Computed values

| compound | symmetry | system | functional | theoretical smallest direct gap [eV] |
|---|---|---|---|---|
| 3R-MoS<sub>2</sub> | R3m | - | HSE06 hybrid DFT | 2.205 |
| GeSi<sub>3</sub> | P-4m2 | biaxially strained by -1.5% in the (100) plane | B3LYP | 1.762 |